Computed values

amorphous PScO4 on top of GaN was studied in dielectric-dependent PBE0 (remark: a learned potential made the glass), where its theoretical insulator gap equals 8.21 eV.

amorphous Ta2Ti2O9 on top of GaN was studied in dielectric-dependent PBE0 (remark: a learned potential made the glass), where its theoretical insulator gap equals 5.15 eV.

amorphous Al0.6Ta0.4O1.9 on GaN was studied in dielectric-dependent PBE0 (remark: a learned potential made the glass), where its theoretical insulator gap equals 6.49 eV.

Within dielectric-dependent PBE0, amorphous Al0.5Zr0.5O1.07N0.46 on top of 4H-SiC (remark: a learned potential made the glass) is found to have a theoretical insulator gap of 4.40 eV.

Within dielectric-dependent PBE0, amorphous Al2Be2O5 on GaN (remark: a learned potential made the glass) is found to have a theoretical insulator gap of 7.67 eV.

amorphous Y0.6Ge0.4O1.24N0.31 on 4H-SiC was studied in dielectric-dependent PBE0 (remark: a learned potential made the glass), where its theoretical insulator gap equals 4.89 eV.

Within dielectric-dependent PBE0, amorphous Zr0.6Al0.4O1.8 on top of 4H-SiC (remark: a learned potential made the glass) is found to have a theoretical insulator gap of 6.08 eV.

amorphous HfMgO3 on top of 4H-SiC was studied in dielectric-dependent PBE0 (remark: a learned potential made the glass), where its theoretical insulator gap equals 6.17 eV.